Co2Si-type dinickel germanide by r2SCAN -> shear modulus μ 48 GPa, tensile modulus 133 GPa
WSb2O6 [Fmm2] by r²SCAN, at 0 K, by one route -> spontaneous polarization 136.8 μC/cm²
A7 elemental phosphorus by r²SCAN+rVV10, Reuss's bound at 300 K -> bulk modulus (Reuss bound) at 300 K calculated with r²SCAN 49.1 GPa; vs lab value: bulk modulus 46 GPa (rhombohedral, powder, high-pressure phase, extrapolated to zero pressure, diamond anvil XRD)
vanadium dioxide fluoride [#9] by DD-RSH-CAM -> theoretical Eg 4.79 eV
Pt3Lu4GeO14 [#166], non-spin-polarized by r²SCAN+U -> theoretical density 10.44 g cm⁻³
NaSn2As2 [R-3m] by r²SCAN+rVV10 -> plasma frequency along the a axis 3.06 eV, intraband plasma frequency for b-axis polarisation 3.06 eV, c-axis plasma frequency 1.97 eV, ωp (maximum over directions) 3.06 eV
Cu2LiSb [#139] by r2SCAN -> average volume per atom 15.0 Å³ per atom
Co2MnVSb2 [#115], double counting: fixed, bands: r2scan, kelvin: 600, wavelength: 5000 by r²SCAN+DMFT at 600 K with no U on the anions and a fixed double counting, paramagnetic, from the conductivity under 0.5 eV -> DMFT plasma frequency from the optical conductivity below 0.5 eV 1.92 eV
A15 Mo3Ge [#223], (211) facet by PBEsol -> WF 4.34 eV
Al2In2Be2SeS7 [#1] by r²SCAN+rVV10 -> E_form -1.04 eV atom⁻¹
Nd3K2Te2Se2S [#160] by r²SCAN+rVV10 (remark: 4f moments left out) -> net spin moment 0.00 Bohr magnetons per atom
Ba2RhCd [P21/m] by r2SCAN -> width of the hyperbolic energy window 0.00 eV, CIELAB chroma C*ab 6, lightness L* 77, a* (redness/greenness) 1, CIE 1976 colour parameter b* -6, smallest principal value of ħω_p 2.39 eV